Computed values

## ScVSi (P4/nmm, #129)
DFT (r2SCAN) results
formation enthalpy: -0.69 eV atom⁻¹

## CaCu₂SiSe₄ (I4̄2m, #121)
r2SCAN+rVV10 results
formation enthalpy: -0.79 eV atom⁻¹

## Fe10O11 (C2)
r2SCAN+U+rVV10 results
formation enthalpy: -1.48 eV atom⁻¹

## Ca5Mg4V6O24 (Fddd)
hybrid DFT (HSE06) results
formation enthalpy: -2.86 eV atom⁻¹

## Cu₂HfI₆ (P2₁/c, #14)
r2SCAN+rVV10 results
formation enthalpy: -0.61 eV atom⁻¹

## ScGe₃ (Cmcm, #63)
DFT (PBEsol) results
formation enthalpy: -0.48 eV atom⁻¹

## TlBiTe₂ (R3̄m, #166)
r2SCAN+rVV10 results
formation enthalpy: -0.35 eV atom⁻¹

## KLiO (Cmce)
hybrid DFT (HSE06) results
formation enthalpy: -1.43 eV atom⁻¹

## WIr₃ (Pmmn, #59)
DFT (r2SCAN) results
formation enthalpy: -0.34 eV atom⁻¹

## KNaNb2O6 (P4mm)
hybrid DFT (HSE06) results
formation enthalpy: -2.58 eV atom⁻¹

## Ba₃NiO₅ (I4/mcm, #140)
DFT (r2SCAN) results
formation enthalpy: -2.24 eV atom⁻¹

## Sr16Bi7PdPtSc7O48 (P-1)
r2SCANh results
formation enthalpy: -2.54 eV atom⁻¹